[r²SCAN+rVV10//rev-vdW-DF2] reaction Co(acac)3* → Co(CH3C(O)CHC(CH2)O)(acac)2* + H* on Al/Co-terminated CoAl(110), acac: acetylacetonate (remark: this method puts whole depositions too far uphill; close to its periodic image, so may depend on the cell's size; the slab's lower magnetic state isn't used): energy of reaction with all species adsorbed separately = -1.25 eV
[r²SCAN+rVV10//rev-vdW-DF2] formation of CH3C(C)CH3* and H* from CH3C(CH)CH3* on the Mo/N-terminated β-Mo2N(001) slab (remark: not checked against measurements): energy of reaction with all species adsorbed separately = -0.41 eV
[r²SCAN+rVV10] clean Pt(111) surface, reaction EtOH → OEt* + H* (by O-H scission; EtOH = ethanol), slab cell with a surface area of 1.07 nm² (remark: not checked against measurements; its electronic state is in doubt): annealed-surface reaction energy, separated reactants to adsorbed products = -0.41 eV
[r²SCAN+rVV10] Si22C22O33H66 model of organosilicate glass (SiCOH) with a methyl-to-silicon ratio of 1, reaction Si-CH3 + H2O → Si-OH + CH4 of one molecule with one Si-CH3 bond, min. found across such bonds (remark: this method missed its lab check on reaction energies; the glass is a bond-switching model): reaction energy (relative to the gas-phase molecule and pristine glass, by-product in the gas phase, negative if exothermic) = -1.42 eV